DFT results

Crystal & Case & Method & Remark & Result \\
\hline
amorphous ternary oxide containing gallium and zinc in a mole ratio of 1 to 2 & O atom (bonded to 2 Ga and 2 Zn; 2.86 Å from the defect) at an O vacancy holding two H (charge 0; as two H on metals; the missing O was bonded to 2 Ga and 1 Zn; nearest metals Zn at 1.7 Å, Ga at 2.3 Å, Ga at 2.3 Å, Zn at 3.4 Å and Ga at 3.4 Å) & HSE06 on r²SCAN geometries & such values missed their lab check; a learned potential made the glass & ¹⁷O NMR quadrupolar coupling parameter C_Q -2.16 MHz \\
amorphous InGaZnO$_{4}$ (a-InGaZnO$_{4}$) & O atom (bonded to 1 In, 2 Ga and 1 Zn; 2.47 Å from the defect) at an O vacancy with one H 2.6 Å away (charge -1; as H on metal; the missing O was bonded to 1 In, 1 Ga and 1 Zn; the metals nearest to the vacant site are In at 1.5 Å, Ga at 1.6 Å, Ga at 2.6 Å, Ga at 3.5 Å and Ga at 3.6 Å) & LAK on r²SCAN geometries & such values missed their lab check; a learned potential made the glass; the structure isn't a minimum in HSE06; metals trap two of the electrons, and in HSE06 such forms are almost never as stable as charge +1 & ¹⁷O NMR quadrupolar coupling parameter C_Q 1.84 MHz \\
amorphous Ga-Zn oxide (Ga:Zn = 2:1) & O atom (bonded to 2 Ga and 1 Zn; 2.82 Å from the defect) at interstitial H (charge -1; as H on metal; nearest metals Ga at 1.6 Å, Zn at 1.8 Å, Ga at 3.0 Å, Ga at 3.1 Å and Ga at 3.2 Å) & HSE06 on r²SCAN geometries & such values missed their lab check; a learned potential made the glass; usually not the lowest form at this charge; includes a lasting rearrangement of the glass & ¹⁷O NMR quadrupolar coupling parameter C_Q 5.67 MHz \\
amorphous ternary oxide containing indium and zinc in a mole ratio of 2 to 1 & O atom (bonded to 4 Zn; 3.66 Å from the defect) at interstitial H (charge +1; as a hydroxyl; nearest metals In at 2.6 Å, In at 2.7 Å, In at 3.0 Å, In at 3.1 Å and In at 3.1 Å) & r²SCAN & such values missed their lab check; a learned potential made the glass; includes a lasting rearrangement of the glass & ¹⁷O NMR quadrupolar coupling parameter C_Q 1.85 MHz; electric field gradient asymmetry parameter 0.78 \\
a-In–Ga–Zn–O with cation ratio In:Ga:Zn = 2:1:2 & O atom (bonded to 1 In and 3 Zn; 3.29 Å from the defect) at an O vacancy holding one H (charge +1; as H on metal; the missing O was bonded to 1 In, 1 Ga and 1 Zn; nearest metals Ga at 1.9 Å, Zn at 2.2 Å, Zn at 2.7 Å, In at 3.0 Å and Ga at 3.7 Å) & LAK on r²SCAN geometries & such values missed their lab check; a learned potential made the glass & ¹⁷O NMR quadrupolar coupling parameter C_Q -2.71 MHz \\
amorphous ternary oxide containing indium and zinc in a mole ratio of 5 to 1 & O atom (bonded to 3 In and 1 Zn; 3.64 Å from the defect) at an O vacancy with one H 3.7 Å away (charge -1; as H on metal; the missing O was bonded to 3 In; the metals nearest to the vacant site are In at 1.9 Å, In at 2.0 Å, In at 2.4 Å, In at 2.7 Å and Zn at 4.0 Å) & r²SCAN & such values missed their lab check; a learned potential made the glass; the structure isn't a minimum in HSE06; it may ionize in a larger cell; metals trap two of the electrons, and in HSE06 such forms are almost never as stable as charge +1 & ¹⁷O NMR quadrupolar coupling parameter C_Q -2.82 MHz; electric field gradient asymmetry parameter 0.56 \\
amorphous In-Zn oxide (In:Zn = 1:1) & O atom (bonded to 3 In and 1 Zn; 3.26 Å from the defect) at an O vacancy holding one H (charge -1; as H on metal; the missing O was bonded to 1 In and 2 Zn; nearest metals Zn at 1.8 Å, In at 2.4 Å, Zn at 2.4 Å, In at 3.4 Å and Zn at 3.7 Å) & r²SCAN & such values missed their lab check; a learned potential made the glass; it may ionize in a larger cell; metals trap two of the electrons, and in HSE06 such forms are almost never as stable as charge +1; the sign means little, as η is near 1 & ¹⁷O NMR quadrupolar coupling parameter C_Q 2.64 MHz; electric field gradient asymmetry parameter 0.95 \\
amorphous ternary oxide containing gallium and zinc in a mole ratio of 5 to 1 & O atom (bonded to 2 Ga and 1 Zn; 2.80 Å from the defect) (the higher in coupling of 2 such) at interstitial H (charge -1; as H on metal; nearest metals Zn at 1.6 Å, Ga at 1.8 Å, Ga at 2.7 Å, Ga at 2.8 Å and Ga at 2.8 Å) & LAK on r²SCAN geometries & such values missed their lab check; a learned potential made the glass; usually not the lowest form at this charge & ¹⁷O NMR quadrupolar coupling parameter C_Q 4.91 MHz \\
a-In–Ga–Zn–O with cation ratio In:Ga:Zn = 2:3:1 & O atom (bonded to 1 In, 1 Ga and 1 Zn at 1.88 to 2.12 Å), no defects, quench #3 & LAK on r²SCAN geometries & such values missed their lab check; a learned potential made the glass & ¹⁷O NMR quadrupolar coupling parameter C_Q -3.42 MHz \\
amorphous ternary oxide containing indium and gallium in a mole ratio of 1 to 2 & O atom (bonded to 1 In and 2 Ga at 1.84 to 2.20 Å), no defects, quench #7 & r²SCAN with semicore states & such values missed their lab check; a learned potential made the glass & ¹⁷O NMR quadrupolar coupling parameter C_Q -4.32 MHz \\
amorphous ternary oxide containing indium and gallium in a mole ratio of 3 to 1 & O atom (bonded to 3 In at 2.03 to 2.08 Å), no defects, quench #8 & LAK on r²SCAN geometries & such values missed their lab check; a learned potential made the glass & ¹⁷O NMR quadrupolar coupling parameter C_Q 5.90 MHz \\
a-In–Ga–Zn–O with cation ratio In:Ga:Zn = 3:2:1 & O atom (bonded to 3 Ga at 1.84 to 2.00 Å), no defects, quench #3 & r²SCAN with semicore states & such values missed their lab check; a learned potential made the glass & ¹⁷O NMR quadrupolar coupling parameter C_Q 5.54 MHz \\
a-In–Ga–Zn–O with cation ratio In:Ga:Zn = 1:1:2 & O atom (bonded to 2 Ga and 1 Zn; 2.79 Å from the defect) at an O vacancy (charge +2; the missing O was bonded to 2 In and 1 Ga; nearest metals In at 2.3 Å, In at 2.3 Å, Ga at 3.2 Å, Ga at 3.3 Å and Ga at 3.3 Å) & r²SCAN & such values missed their lab check; a learned potential made the glass; includes a lasting rearrangement of the glass & ¹⁷O NMR quadrupolar coupling parameter C_Q 5.44 MHz; electric field gradient asymmetry parameter 0.84 \\
a-In–Ga–Zn–O with cation ratio In:Ga:Zn = 1:2:1 & O atom (bonded to 2 Ga and 1 Zn; to 1 In, 2 Ga and 1 Zn without the defect; 2.68 Å from the defect) at an O vacancy (charge +2; the missing O was bonded to 1 In and 2 Ga; nearest metals Ga at 2.1 Å, Ga at 2.3 Å, In at 3.2 Å, In at 3.4 Å and Ga at 3.5 Å) & r²SCAN & such values missed their lab check; a learned potential made the glass; the structure isn't a minimum in HSE06; includes a lasting rearrangement of the glass & ¹⁷O NMR quadrupolar coupling parameter C_Q 5.44 MHz; electric field gradient asymmetry parameter 0.75 \\
a-In–Ga–Zn–O with cation ratio In:Ga:Zn = 2:1:3 & O atom (bonded to 2 In and 1 Ga; to 2 In, 1 Ga and 1 Zn without the defect; 2.84 Å from the defect) at an O vacancy (charge +2; the missing O was bonded to 2 In and 2 Zn; nearest metals In at 2.4 Å, In at 2.4 Å, Zn at 2.6 Å, Zn at 3.4 Å and Zn at 3.5 Å) & LAK on r²SCAN geometries & such values missed their lab check; a learned potential made the glass & ¹⁷O NMR quadrupolar coupling parameter C_Q 3.91 MHz \\
amorphous ternary oxide containing gallium and zinc in a mole ratio of 1 to 1 & O atom (bonded to 1 Ga and 2 Zn at 1.81 to 1.97 Å), no defects, quench #3 & LAK on r²SCAN geometries & such values missed their lab check; a learned potential made the glass; the sign means little, as η is near 1 & ¹⁷O NMR quadrupolar coupling parameter C_Q -5.01 MHz \\
amorphous In$_{2}$O$_{3}$ (a-In$_{2}$O$_{3}$) & O atom (bonded to 3 In at 2.02 to 2.12 Å) (the lower in coupling of 2 such), no defects, quench #6 & LAK on r²SCAN geometries & such values missed their lab check; a learned potential made the glass & ¹⁷O NMR quadrupolar coupling parameter C_Q 4.82 MHz \\
amorphous ternary oxide containing indium and gallium in a mole ratio of 1 to 5 & O atom (bonded to 3 Ga; 3.46 Å from the defect) at an O vacancy with one H 2.2 Å away (charge -1; as H on metal; the missing O was bonded to 3 Ga; the metals nearest to the vacant site are Ga at 1.5 Å, Ga at 1.6 Å, Ga at 2.2 Å, In at 3.2 Å and Ga at 3.4 Å) & HSE06 on r²SCAN geometries & such values missed their lab check; a learned potential made the glass; metals trap two of the electrons, and in HSE06 such forms are almost never as stable as charge +1 & ¹⁷O NMR quadrupolar coupling parameter C_Q 5.34 MHz \\
amorphous ternary oxide containing indium and gallium in a mole ratio of 2 to 1 & O atom (bonded to 2 In and 1 Ga at 1.86 to 2.23 Å), no defects, quench #6 & r²SCAN with semicore states & such values missed their lab check; a learned potential made the glass & ¹⁷O NMR quadrupolar coupling parameter C_Q 5.54 MHz \\
a-In–Ga–Zn–O with cation ratio In:Ga:Zn = 5:1:6 & O atom (bonded to 2 In and 2 Zn; 3.59 Å from the defect) (the lower in coupling of 2 such) at interstitial H (charge -1; as a hydroxyl; nearest metals Zn at 2.3 Å, Zn at 2.4 Å, Zn at 2.5 Å, In at 2.5 Å and Zn at 2.8 Å) & r²SCAN & such values missed their lab check; a learned potential made the glass; it may ionize in a larger cell; metals trap two of the electrons, and in HSE06 such forms are almost never as stable as charge +1; the sign means little, as η is near 1 & ¹⁷O NMR quadrupolar coupling parameter C_Q -2.66 MHz; electric field gradient asymmetry parameter 0.95 \\
a-In–Ga–Zn–O with cation ratio In:Ga:Zn = 4:1:1 & O atom (bonded to 2 In and 1 Ga; to 3 In and 1 Ga without the defect; 2.44 Å from the defect) at an O vacancy (charge 0; the missing O was bonded to 2 In, 1 Ga and 1 Zn; nearest metals Zn at 1.7 Å, Ga at 2.0 Å, In at 2.4 Å, In at 2.6 Å and Ga at 3.2 Å) & r²SCAN & such values missed their lab check; a learned potential made the glass; the sign means little, as η is near 1 & ¹⁷O NMR quadrupolar coupling parameter C_Q -3.42 MHz; electric field gradient asymmetry parameter 0.99 \\
amorphous ternary oxide containing indium and zinc in a mole ratio of 1 to 5 & O atom (bonded to 2 In and 2 Zn at 1.98 to 2.18 Å), no defects, quench #4 & r²SCAN with semicore states & such values missed their lab check; a learned potential made the glass & ¹⁷O NMR quadrupolar coupling parameter C_Q 2.72 MHz \\
a-In–Ga–Zn–O with cation ratio In:Ga:Zn = 2:1:1 & O atom (bonded to 3 In and 1 Ga; 3.41 Å from the defect) at interstitial H (charge -1; as H on metal; nearest metals In at 1.8 Å, In at 1.9 Å, Zn at 2.7 Å, Zn at 3.0 Å and In at 3.2 Å) & HSE06 on r²SCAN geometries & such values missed their lab check; a learned potential made the glass; usually not the lowest form at this charge & ¹⁷O NMR quadrupolar coupling parameter C_Q 2.00 MHz \\
a-In–Ga–Zn–O with cation ratio In:Ga:Zn = 1:4:1 & O atom (bonded to 2 In and 1 Ga; 3.95 Å from the defect) at an O vacancy with one H 2.5 Å away (charge +1; as H on metal; the missing O was bonded to 3 Ga; the metals nearest to the vacant site are Ga at 1.8 Å, Ga at 2.2 Å, Ga at 2.3 Å, Zn at 2.8 Å and Ga at 3.1 Å) & HSE06 on r²SCAN geometries & such values missed their lab check; a learned potential made the glass & ¹⁷O NMR quadrupolar coupling parameter C_Q 5.64 MHz \\